Computed values

Q: What does DFT (PBEsol) give for triclinic Co<sub>9</sub>AgCu<sub>2</sub> in No. 2 (-1.5% biaxial strain in the (001) plane)?
A: The V/N is 11.0 Å³ per atom.